According to PBEsol ΔSCF on r2SCAN+rVV10 geometries, a surface Si atom (bonded to 3 Si, and to Si of the adsorbate; 0.3 Å below the adsorbate-free surface's top heavy atom) beside reacted SiH2Cl2 (split into ClH2Si (on Si) and Cl (on Si)) on bare Si(100), with buckled dimers (p(2×2)) (coverage 0.85 per nm²) (remark: its lab check passed, but had no case like this; other products may be lower) has a Si 2p3/2 core-level binding energy (CLBE, from the surface's pre-adsorption vacuum level, aligned to one measured peak) of 104.50 eV and a binding energy offset of the silicon 2p3/2 photoemission peak from the substrate's own peak of 0.16 eV. According to PBEsol, Mn_i migration in hafnium zirconium oxide (HfZrO4) in Pc (an ordered alloy, path: the lowest for long-range travel along one line, charge +3) (remark: a rival form or path lies close; the supercell may bias an open shell's anisotropy; not checked against measurements) has a lowest eigenvalue of the saddle-point elastic dipole tensor relative to the orientation-averaged ground state (positive for lattice expansion) of -8.5 eV, an intermediate principal component of the activation elastic dipole, saddle point minus orientation-averaged ground state (positive if it expands the crystal) of 3.9 eV and a maximum eigenvalue of the elastic dipole difference P_saddle − ⟨Pgs⟩, with ⟨ ⟩ the average over orientations (positive = expansive) of 29.4 eV. At the r2SCAN-D4//ωB97X-D3(BJ) level, the gas-phase ion-pair formation e⁻ + HfF2(NH2) → HfF(NH2)⁺ + F⁻ + e⁻ (remark: not checked against measurements) shows a minimum energy thermochemically required for the reaction at 0 K of 10.42 eV. According to rev-vdW-DF2, SiH2F2 adsorbed on Mo(110) (remark: this method missed its lab check; some starts fell apart, so it may be short-lived) has an E_ads (negative if bound) of -2.09 eV and an E_f [HF(g)/SiH4(g)/H2(g) reference] of -4.56 eV. At the r2SCAN+rVV10 level, pristine InP(110) after adsorption of 6.1 HBr/nm² (surface area of 1.47 nm² per cell) (remark: a rebuilt layer, which a real surface needn't reach) shows a q_In from Bader analysis before modification, averaged over surface In that will bond to 1 added Br of 0.88 e, a mean net atomic charge (Bader) after modification, surface In with 1 added Br neighbors of 1.10 e, a mean In–P back-bond length before modification, for back bonds that stay intact, surface In bonded to 1 of the added Br of 2.522 angstrom and a mean d(In–P) of intact back bonds, post-modification, surface In with 1 added Br of 2.537 angstrom. At the harmonic transition-state theory on RPBE//rev-vdW-DF2 level, splitting of chemisorbed WOCl2 into adsorbed WCl2 and an oxygen adatom on Si-terminated WSi2(112) with the tetragonal structure shows a base-10 logarithm of the forward reaction rate constant in s⁻¹ at 200 °C of 6.3, a base-10 logarithm of the forward reaction rate constant in s⁻¹ at 300 °C of 7.4 and a base-10 logarithm of the forward reaction rate constant in s⁻¹ at 400 °C of 8.2. At the r2SCAN on PBEsol geometries level, N atoms randomly occupying interstitial sites in RhAl intermetallic in Pm-3m (concentration of 2.8 per 100 host sites) shows an approximate Rh share of the projected DOS at the Fermi level of 94 %, an approximate Al share of the projected DOS at the Fermi level of 4 % and an approximate N share of the projected DOS at the Fermi level of 2 %. According to r2SCAN+rVV10//rev-vdW-DF2, Ni(CH3CH(CH3)NC(CH3)NC(CH3)CH3)(iPr-amd) adsorbed on Ni-terminated δ-Ni2Si(100) (axes b < a < c) (iPr-amd: N,N'-diisopropylacetamidinate) (remark: the same calculation in rev-vdW-DF2 missed its lab check; some starts fell apart, so it may be short-lived) has a ΔEf [Ni(s), CH4(g), NH3(g), H2(g) reference] of 12.82 eV. At the PBEsol level, Gd-substituted wurtzite Al0.75Sc0.25N (16.7% cation-site substitution) (cell and ions relaxed to zero stress, single Al28Sc12Gd8N48 SQS cell) (remark: not checked against measurements) shows an a-axis lattice parameter of 3.358 angstrom and a lattice constant c of 5.075 angstrom. According to HSE06, a boron dopant on a strontium site (B_Sr) in cubic perovskite SrTiO3 (Δμi = 0 for all elements, relative to the elemental phases) (remark: not checked against measurements) has a defect formation enthalpy with the Fermi energy at midgap of 1.97 eV, an energetically most favorable charge state, Fermi level halfway between VBM and CBM of 1 e and a formation energy E_f of the defect with charge +1 for a Fermi level at the top of the valence band of 0.31 eV. At the HSE06 on r2SCAN+rVV10 geometries level, polar orthorhombic (Pca21) Hf0.5Zr0.5O2 with Ga on 6.25% of the cation sites and compensating vacancies on 1.56% of the O sites ((001) layer biaxially strained by 0%, one Hf15Zr15Ga2O63 quasirandom cell, no configurational averaging) (remark: not checked against measurements) shows a calculated band gap (counting any defect levels) of 5.14 eV. At the HSE06 level, Sn on Ga's site in ZnInGaO4 in R3m (remark: a further charge may be stable; this method missed its lab check) shows a max. stable charge state q of 1 e and a lowest thermodynamically stable charge state of 0.00 e. At the r2SCAN+rVV10 level, the tetragonal (P42/nmc) phase of HfO2 doped with Sr on 9.38% of cation sites, with 4.69% of the O sites vacant for charge compensation (cell and ions relaxed to zero stress, single Hf29Sr3O61 SQS cell) (remark: the tetragonal cell is distorted, and is tetragonal only on average) shows a volume per cation of 33.67 Å^3. According to rev-vdW-DF2, the reaction Rh(EtCp)(chd)(g) + 2 HCHO(g) → Rh(s) + C6H6(g) + 7/2 C2H2(g) + 2 CO(g) + 4 H2(g) (chd: 1,3-cyclohexadiene) (remark: this method missed its lab check, putting depositions too far uphill) has a ΔEel for the reaction of 9.24 eV, a ΔG at 200 °C with each gas at 1 bar of 2.93 eV, a ΔG at 300 °C with each gas at 1 bar of 1.84 eV and a ΔG at 400 °C with each gas at 1 bar of 0.74 eV. According to B3LYP-D4/C-PCM, the aqueous cleavage of the Si-O bond of Si(OH)2-O in the ring Si(OH)2O(SiH2O)3 (a cluster model of SiO2) by water (helped by H3PO4) (associative pathway, 3 additional explicit waters, etchant concentration 1 mol/L) (remark: this method missed its lab check) has a free energy difference at 25 °C between the two points that fix the ωB97M-V barrier (upper minus lower) of 91.2 kJ mol⁻¹. At the ωB97X-D3(BJ) level, the gas-phase protolysis Ru(EtCp)(dmpd) + HCOOH → Ru(EtCp)(HCOO) + Hdmpd (Hdmpd: 2,4-dimethyl-1,3-pentadiene, dmpd: 2,4-dimethylpentadienyl) shows a r(Ru–O) for the bond formed in the first product of 2.17 angstrom, a Mayer bond order of the new Ru-O bond in the first product of 0.77, a Hirshfeld partial charge on the Ru atom of the first product of 0.37 e, a r_H–C (new bond in product 2) of 1.10 angstrom and a MBO of the newly formed H–C bond in product 2 of 0.96. According to r2SCAN+rVV10, polar orthorhombic (Pca21) ZrO2 with Ca on 3.12% of the cation sites and compensating vacancies on 1.56% of the O sites (uniform cation-plane-crossing switching path through Pbcm (oxygen crosses), (001) film, ε_biax = -1%, one quasirandom Zr31CaO63 cell) (remark: this method missed its lab check; real films switch at far lower fields) has a forward-switching intrinsic Ec, from the steepest gradient of the energy–polarization path of 14.9 MV/cm and an intrinsic Ec from the steepest slope of the path (backward) of 14.9 MV/cm. According to PBEsol ΔSCF on r2SCAN geometries, a hafnium dopant on an aluminum site (Hf_Al) in α-Al2O3 in R-3c (charge +1, atom: Al with 6 O at 1.83 to 2.02 Å, 2.8 Å from the defect) (remark: such values missed their lab check, which had only other elements) has an Al 2p core-level binding energy shift from the defect-free crystal of 0.52 eV. At the r2SCAN level, interstitially incorporated Tl in amorphous Si3N4 (ground-state site in each structural model, averaged over models) (remark: not checked against measurements; a learned potential made the glass; the guest binds to a flaw of the glass in some cells; charge or spin leaves the guest in some cells; inside a band) shows an E(+2/+1) - E_VBM of -0.21 eV. At the HSE06//r2SCAN+rVV10 level, the reaction O(surface) + 2 HBr(g) → 2 Br(surface) + H2O(g) on initially clean anatase TiO2(101) after substitution of 2.6 O atoms per nm², each by 2 Br (surface area of 1.16 nm² per cell) (remark: not checked against measurements) shows an average ΔE of reaction over the coverage range from zero to the present coverage of -0.70 eV and a mean ΔE_rxn from 1.7 nm⁻² up to this coverage of -0.67 eV. At the HSE06 level, a titanium dopant on a molybdenum site (Ti_Mo) in 2H-MoTe2 (remark: this method missed its lab check) shows a max. stable charge state q of 0.00 e and a lowest thermodynamically stable charge state of -2 e. At the r2SCAN with HSE06 band edges level, ruthenium at an interstitial site (Ru_i) in B-Ta2O5 (best-case growth conditions for incorporation, μ_Ru = 0 eV with the elemental standard state as zero) (remark: a lower state may be missing; an unsure finite-size correction; not checked against measurements) shows a formation energy E_f of the defect with charge +5 for a Fermi level at the top of the valence band of -10.23 eV and a formation energy E_f of the defect with charge +4 for a Fermi level at the top of the valence band of -8.60 eV. According to r2SCAN+rVV10, one HF molecule in porous OSG (SiCOH) network of composition Si27C18O45H54 with three Si atoms for every two methyl groups (min.-energy site, 1 cell, d(center–nearest atom) = 2.65 Å in pristine glass, min. contact d(H···O) = 1.66 Å) (remark: not checked against measurements; the glass is a bond-switching model) has an incorporation energy E_inc (free-gas reference, negative means bound) of -0.51 eV and a zero-point correction to the dissolution energy of 0.07 eV. At the transition-state theory on r2SCAN+rVV10 with RPBE's prefactor level, a single Pd adatom on Co(0001) (remark: this method missed its lab check on barriers) shows a rate constant k_hop(25 °C) per path, easiest direction of 2.4e+10 s⁻¹ and a rate constant k_hop(100 °C) per path, easiest direction of 5.5e+10 s⁻¹.